First-principles data

Task: estimate the DD-PBE0 on HSE06 geometries result for a pair made of a substitutional carbon dopant and a substitutional bismuth dopant (C$_\text{Ge}$–Bi$_\text{Ge}$) in Ge (at the measured lattice, charge 0, spin 1/2, about C3v symmetry, nucleus: Ge with 3 Ge at 2.43 Å and 1 Bi at 2.72 Å, 4.47 Å from the atom with the most spin, mean of 3 alike) (remark: the isotropic part lacks core polarization).
Answer: isotropic component of the germanium-73 hyperfine tensor -15.5 MHz and ⁷³Ge dipolar hyperfine constant T (A∥ = a$_{iso}$ + 2T) -3.27 MHz

Q: What does r2SCAN on HSE06 geometries give for a palladium-for-silicon substitution (Pd$_\text{Si}$) in zinc blende Si$_{0.5}$Ge$_{0.5}$ (an ordered alloy, charge +1, spin 1/2, about C3v symmetry, nucleus: Ge with 4 Si at 2.40 Å, 3.86 Å from the atom with the most spin, mean of 3 alike) (remark: sensitive to the k-mesh; the isotropic part lacks core polarization)?
A: The isotropic component of the germanium-73 hyperfine tensor is -9.36 MHz and the ⁷³Ge dipolar hyperfine constant T (A∥ = a$_{iso}$ + 2T) is -1.92 MHz.

Q: What does r2SCAN on HSE06 geometries give for a pair made of an yttrium-for-aluminum substitution and a germanium-for-aluminum substitution (Y$_\text{Al}$–Ge$_\text{Al}$) in AlN (charge 0, spin 1/2, about C1 symmetry, nucleus: Ge with 4 N at 1.91 to 1.96 Å, part of the defect and with the most spin) (remark: this charge is never the stable one; the isotropic part lacks core polarization)?
A: The isotropic component of the germanium-73 hyperfine tensor is -275 MHz and the ⁷³Ge dipolar hyperfine constant T (A∥ = a$_{iso}$ + 2T) is -10.5 MHz.

Q: What does HSE06 give for N on O's site next to a vacancy of O in rutile GeO2 (space group P42/mnm) (charge 0, spin 1/2, about C2v symmetry, nucleus: Ge with 5 O at 1.83 to 1.87 Å, with the most spin) (remark: this charge is never the stable one; the isotropic part lacks core polarization)?
A: The isotropic component of the germanium-73 hyperfine tensor is -148 MHz and the ⁷³Ge dipolar hyperfine constant T (A∥ = a$_{iso}$ + 2T) is -5.18 MHz.